Zn2As3I [C2/c], +1.5% uniaxial strain along [010]; PET-OMat-S (machine-learned potential); mean atomic volume: 24.5 Å^3/atom
hexagonal Al1 C4 Nb6 Si1 [#187]; r²SCAN+rVV10 (remark: doubtful: it includes the strain energy of another functional's geometry); E_f: -0.66 eV/atom
monoclinic Co1 Ge3 Pt3 Si1 [#6]; AM05; mean atomic volume: 15.0 Å^3/atom
monoclinic ordered Ta1.5Nb0.5O5 [#6], +3.6% (001) biaxial strain; LDA; calculated bandgap: 2.67 eV
Mo2SSe2Te [Cm], +2.4% uniaxial strain along [001]; PBE+D3(BJ); electron effective mass m*: 0.64 m0
rhombohedral Li1 Sb1 Se2 [#166]; PET-MAD-S 1.6 (machine-learned potential); E_f: -0.70 eV/atom
trigonal Co1 Ga1 Na2 O4 [#164]; PBE; orientationally averaged effective hole mass (harmonic average): 7.045 m0
Ti2NbVO8 [Cmm2], at 12 GPa; PBEsol; magnetization M: 0.16 Bohr magnetons per atom
tetragonal Co1 Ni1 Si2 [#123], -3.6% (100) biaxial strain; PBEsol; wavenumber of the lowest-lying optical phonon at the Brillouin zone centre (negative if imaginary): 118.7 cm^-1
trigonal Ba1 K2 S2 [#164]; MACE-MPA-0 (machine-learned potential); E_f: -1.43 eV/atom
monoclinic Mn3 O8 Ta2 [#15]; r²SCAN; largest on-site spin moment: 4.480 Bohr magnetons
orthorhombic O4 Ta1 V1 [#65]; PBEsol; electronic DOS in a window of about ±0.2 eV centered on the Fermi energy: 0.553 states/eV per atom; spin polarisation of the electronic states near the Fermi level: 88.47 %; largest on-site spin moment: 1.673 Bohr magnetons